Calculated properties

Formula & Space group & Case & Functional & Substitution energy [eV] \\
\hline
2H-germanium & - & Pt$_\text{Ge}$, 1 in 36 & PET-MAD-S 1.6 (machine-learned potential) & 0.44 \\
MoTi$_4$C$_4$N & #166 & Bi$_\text{Mo}$, 1 in 4 & DFT-PBEsol & 7.82 \\